Simulation summary

| Compound | Symmetry | Case | Theory | Calculated band gap [eV] |
|---|---|---|---|---|
| Ni2AuCd | P4/mmm | -0.5% uniaxial strain along [100] | HSE06 | 0.00 |
| LuGe2TaO8 | I-4 | on the lattice of ScGe2TaO8 | HSE06 | 5.25 |